According to RPBE at r²SCAN's lattice, the B_Al-Hf_Al associate in wurtzite AlN (charge state -1, C1 symmetry) (remark: the ground state's spin is unsure) has a ⟨d(B–N)⟩ over 3 N neighbors of the defect B of 1.643 angstrom.